formula & space group & case & functional & ΔE$_f$ [eV] \\
\hline
Gd$_4$Sr$_3$O$_9$ & R3 & neutral v$_{Gd}$ (site 4 of 4), 32-atom supercell, referenced to the pure elements & DFT (PBEsol) & 11.12 \\